{"formula": "LiAg2Cl6", "sg": "P321", "xc": "r²SCAN", "remark": "doubtful: it includes the strain energy of another functional's geometry", "formation energy per atom [eV atom⁻¹]": -0.71}
{"formula": "orthorhombic ZrRu₂Nb₂N₅", "sg": "Imm2", "xc": "PET-OMat-S (machine-learned potential)", "formation energy per atom [eV atom⁻¹]": -0.53}
{"formula": "trigonal Al₃NPAs", "sg": "P3m1", "xc": "PET-OMAD-S (machine-learned potential)", "formation energy per atom [eV atom⁻¹]": -0.50}
{"formula": "SnGa2O4", "sg": "Ama2", "xc": "LDA", "remark": "doubtful: it includes the strain energy of another functional's geometry", "formation energy per atom [eV atom⁻¹]": -1.85}